compound & case & functional & remark & result \\
\hline
interface-adjacent O interstitial in the Al$_2$O$_3$/GaN(0001) heterostructure & 5.1 Å into amorphous Al$_2$O$_3$ from interface 2 (N face, (000$\bar{1}$), of GaN against Al$_2$O$_3$), bonded to 2 Al + 1 O at charge 0 and to 3 Al at charge -2 & HSE06 & one site in one model; shallow levels aren't counted & charge state with minimum formation energy at the GaN VBM 0.00 e; q(E$_F$ = E$_{CBM}$), GaN -2 e \\
V_N near the Si$_3$N$_4$/GaN interface on the polar faces of GaN & amorphous Si$_3$N$_4$ on GaN(0001) (Ga face), interface no. 1, 3.4 Å from the interface into the Si$_3$N$_4$ & r2SCAN & one site in one model; shallow levels aren't counted & charge state with minimum formation energy at the GaN VBM 1 e \\